DFT results

1. B4Nb3 in Immm, orthorhombic, [010], [001] shear strain component = +4.5%: HISS density of electronic states g(E) within roughly 0.2 eV on either side of the Fermi level 0.238 states/eV per atom, strain energy per atom 17.35 meV per atom, shear stress τ 12.13 GPa
2. In3GaP3Sb in R3m: HSE06 volume per atom 26.4 Å^3/atom
3. BiNa2Se4Y in P2/m, monoclinic: HSE06 mean bond length at the Se site for 6-fold coordination 2.978 angstrom
4. TaNbAsN in Pc: r2SCAN+SOC formation energy -0.68 eV/atom
5. Bi2LaLi3 in P-3m1, trigonal: r²SCAN (remark: without LO-TO splitting) highest-frequency Γ mode without LO–TO splitting 348 1/cm
6. Al2NiPt in P4/mmm, tetragonal: r²SCAN volume per atom 13.2 Å^3/atom
7. Ge2Si2TaTi in C2, monoclinic: AM05 (remark: doubtful: it includes the strain energy of another functional's geometry) formation energy -0.51 eV/atom
8. AgF6KSn in P312, trigonal: BLYP elastic constant C33 21.65 GPa, elastic constant C44 10.67 GPa, polycrystalline Poisson's ratio ν (Hill average) 0.326, longitudinal wave speed cL in a polycrystal 3.230 km/s, isotropic aggregate VS 1.643 km/s, Debye temperature (elastic) 203.6 K
9. Y2SiTe in I41/amd: r²SCAN calculated band gap 0.00 eV
10. gamma-Ge2N4Si, +1% (111) biaxial strain: r²SCAN cell length a 8.103 angstrom, mass per unit volume 5.729 g/cm³, average nearest-neighbor distance 1.859 angstrom, shortest Ge–neighbor distance in the first coordination shell 1.995 angstrom, longest Ge–neighbour distance in the first coordination sphere 1.996 angstrom, out-of-plane strain normal to (111) -0.282 %
11. TaTi2Zn in P4/mmm, tetragonal: PET-OMat-S (machine-learned potential) volume per atom 16.7 Å^3/atom
12. GaAl3BAs5 in R3m, -2.25% biaxial strain in the (0001) plane: r2SCAN+D3(BJ)-ATM volume per atom 20.1 Å^3/atom
13. delafossite CuO2Sc in R-3m, rhombohedral, under uniaxial strain of -3.6% in the [0001] direction: r²SCAN (remark: without LO-TO splitting) highest-frequency Γ mode without LO–TO splitting 748 1/cm
14. Cu2ZnSnSeTe3 in Cm: r2SCAN-L density of electronic states g(E) within roughly 0.2 eV on either side of the Fermi level 0.069 states/eV per atom
15. CGaTi2 in R3m, rhombohedral: PBEsol ρ0λ averaged over transport directions 17.94 10⁻¹⁶ Ω m², ab-plane ρ × λ 12.69 10⁻¹⁶ Ω m², product of resistivity and electron mean free path along the c direction 103.8 10⁻¹⁶ Ω m², polycrystalline Poisson's ratio ν (Hill average) 0.200, longitudinal wave speed cL in a polycrystal 7.345 km/s, isotropic aggregate VS 4.496 km/s
16. palladium(II) sulfate in C2/c, monoclinic: PBEsol lowest Γ-point phonon frequency excluding acoustic modes (imaginary reported as negative) 101.4 1/cm